Simulation summary

[RPBE ΔSCF on r²SCAN+rVV10 geometries] clean (110) surface of RuAl, Cl atom (bonded to Al and 2 Ru of the surface) of reacted SiH3Cl (split into SiH (on Ru), 2 × H (on Ru) and Cl (on Al and Ru)), surface coverage 1.00 nm⁻² (remark: not checked against measurements; other products may be lower): Cl 2p3/2 binding energy plus the adsorbate-free surface's work function minus the 2p3/2 binding energy of Cl bonded to Si in gaseous SiH3Cl = -2.72 eV
[HSE06 ΔSCF on r²SCAN+rVV10 geometries] clean (0001) face of Al2O3 in the alpha phase, Cl atom (bonded to Hf, and to Al of the surface; Cl-Hf 2.56 Å, Cl-surface Al 2.29 Å) of intact adsorbed HfCl4, surface coverage 0.73 nm⁻² (remark: not checked against measurements; at best metastable, as a reacted form is lower): Cl 2p3/2 binding energy shift relative to Cl bonded to Hf in gas-phase HfCl4 = -1.00 eV
[RPBE ΔSCF on r²SCAN+rVV10 geometries] clean (0001) surface of ruthenium, Cl atom (in Cl4Mo; bonded to Mo, and to 2 Ru of the surface; one of 2 alike) of the adsorbed product of the step MoCl5 → MoCl4* + Cl*, surface coverage 0.99 nm⁻² (remark: not checked against measurements; the product may have lower forms): Cl 2p3/2 binding energy plus the adsorbate-free surface's work function minus the 2p3/2 binding energy of Cl bonded to H in gaseous HCl = -3.47 eV
[r²SCAN ΔSCF on r²SCAN+rVV10 geometries] α-cristobalite SiO2(101) with 4.9 single silanols per nm², Cl atom (in Cl3H2MoN; bonded to Mo; accepting 2 H bonds from O) of the adsorbed product of the step O-MoCl4* + NH3 → O-MoCl3(NH2)* + HCl (earlier: MoCl5 binds at O-H and loses Cl as HCl), coverage 0.61 per nm² (remark: not checked against measurements; the product may have lower forms): Cl 2p3/2 binding energy shift relative to Cl bonded to H in gas-phase HCl = -2.85 eV, Cl 2p3/2 BE shift, initial-state part (reference: Cl bonded to H in gas-phase HCl) = -0.43 eV, final-state contribution to the Cl 2p3/2 core-level shift relative to Cl bonded to H in gas-phase HCl = -2.42 eV
[PBEsol ΔSCF on r²SCAN+rVV10 geometries] clean (110) surface of molybdenum, Cl atom (bonded to Si, and to Mo of the surface) of intact adsorbed SiMe3Cl, surface coverage 0.89 nm⁻² (remark: not checked against measurements; at best metastable, as a reacted form is lower): core-level Cl 2p3/2 binding-energy shift (relative to Cl bonded to Si in gaseous SiMe3Cl, after adding the adsorbate-free surface's work function) = -0.59 eV
[HSE06 ΔSCF on r²SCAN+rVV10 geometries] hydroxylated m-HfO2(-111) with terminal and bridging OH coverages of 2.3 and 2.3 nm⁻², Cl atom (in Cl3Si; bonded to Si) of reacted SiCl4 (split into Cl3Si (on Hf and O) and Cl (on Hf)), surface coverage 0.76 nm⁻² (remark: not checked against measurements; other products may be lower): Cl 2p3/2 binding energy shift relative to Cl bonded to Si in gas-phase SiCl4 = -2.69 eV
[r²SCAN ΔSCF on r²SCAN+rVV10 geometries] clean (111) surface of iridium, Cl atom (bonded to 3 Ir of the surface) of reacted SiHCl3 (split into Cl2Si (on Ir), H (on Ir) and Cl (on Ir)), surface coverage 0.98 nm⁻² (remark: not checked against measurements; other products may be lower): Cl 2p3/2 binding energy plus the adsorbate-free surface's work function minus the 2p3/2 binding energy of Cl bonded to Si in gaseous SiHCl3 = -2.27 eV, initial-state term of ΔEB(Cl 2p3/2) relative to Cl attached to Si in SiHCl3 gas, after adding the work function Φ of the adsorbate-free surface = 1.52 eV, final-state contribution to the Cl 2p3/2 core-level shift relative to Cl bonded to Si in gas-phase SiHCl3, with the work function of the adsorbate-free surface added = -3.79 eV
[HSE06 ΔSCF on r²SCAN+rVV10 geometries] Si(111), with one H on each top Si atom, Cl atom (bonded to Si of the surface; one of 2 alike) of reacted Cl2 (split into 2 × Cl (on Si)), coverage 0.87 per nm² (remark: not checked against measurements; other products may be lower): Cl 2p3/2 core-level shift (CLS) from Cl bonded to Cl in the free Cl2 molecule = -4.33 eV
[PBEsol ΔSCF on r²SCAN+rVV10 geometries] clean (111) surface of rhodium, Cl atom (bonded to 3 Rh of the surface; one of 3 alike) of reacted PCl3 (split into P (on Rh) and 3 × Cl (on Rh)), surface coverage 1.01 nm⁻² (remark: not checked against measurements; other products may be lower): Cl 2p3/2 binding energy plus the adsorbate-free surface's work function minus the 2p3/2 binding energy of Cl bonded to P in gaseous PCl3 = -2.44 eV
[HSE06 ΔSCF on r²SCAN+rVV10 geometries] β-Si3N4(0001) slab terminated by 6.0 NH2 and 6.0 NH per square nanometer of surface, Cl atom (bonded to Hf) of intact adsorbed HfCl4, surface coverage 0.67 nm⁻² (remark: not checked against measurements): Cl 2p3/2 binding energy shift relative to Cl bonded to Hf in gas-phase HfCl4 = -3.20 eV